Simulation summary

At the DFT (PBEsol) level, IrCu3Al2 [Cmmm, no. 65] shows a formation energy of -0.29 eV per atom.
In experiments on AuIn2 (Fm-3m), the formation enthalpy is -18 kcal/mol (298.15 K). At the vdW-DF-C09 level, AuIn2 [P4/nmm, no. 129] (remark: doubtful: it includes the strain energy of another functional's geometry) shows a formation energy of -0.05 eV per atom.